r²SCAN gives L12 CuNi3 a bulk elastic modulus of 206 GPa.

r²SCAN predicts that Al2Fe4TaSc in No. 123 has a bulk elastic modulus of 120 GPa.

r2SCAN+U+rVV10 predicts that Fe7Si3O18H8 in No. 1 has a bulk elastic modulus of 77 GPa.

PBEsol predicts that PaLaB8 in No. 136 has a bulk elastic modulus of 202 GPa.